With DFT-PBEsol, we obtain for monoclinic ScYNa₂SeS₃ (space group Pm, monoclinic) a static dielectric constant of 15.5.

Calculations on tetragonal Al₆CoLa (space group P4/mmm, tetragonal) with DFT-r2SCAN yield a formation energy of -0.38 eV/atom.

Calculations on rhombohedral TlLi₂PBr₆ (space group R3̄, rhombohedral) with GAM (remark: without LO-TO splitting) yield a highest zone-center phonon of 286 cm-1.

With DFT-HSE06, we obtain for Cd2YBiO6 (space group R3) a theoretical band gap of 2.58 eV.

Calculations on CsSrInI6 (space group P312) with DFT-r2SCAN yield an electron effective mass of 0.87 m_e.

With DFT-HSE06, we obtain for orthorhombic AlBP₂ (space group Pmn2₁, orthorhombic) a theoretical smallest direct gap of 1.405 eV.

Calculations on hexagonal AlTaZrC (space group P6̄m2, hexagonal) with DFT-PBEsol yield a resistivity at 300 K of 34.8 μΩ cm.

With DFT-PBEsol, we obtain for cubic MgBa₃O (space group Pm3̄m, cubic) (biaxially strained by -1% in the (001) plane) a density of states within about 0.2 eV of the Fermi level of 1.000 states/eV per atom, an energy relative to the unstrained cell of 0.557 meV/atom and a mean in-plane stress, positive in tension of -0.303 GPa.